First-principles data

formula	space group	functional	formation energy [eV/atom]
monoclinic Al1 Cr1 N5 Sc3	Cm	r²SCAN	-1.78
rhombohedral O1 S1 Zn2	R3m	r2SCAN+rVV10	-1.16
monoclinic Bi1 O6 Si1 V1	P21/c	r2SCAN+rVV10	-2.42
Th2TaIr5O2	I4/mmm	r²SCAN	-1.59
tetragonal Ga2 Mn2 Pa1	I4/mmm	r²SCAN	-0.28
cubic Ba2 O6 Ru1 Ta1	Fm-3m	r²SCAN	-2.75
triclinic O1 Se2 Ti2	P-1	r2SCAN+rVV10	-1.91
tetragonal Ni2 Pd3	P4/nmm	PBEsol	0.02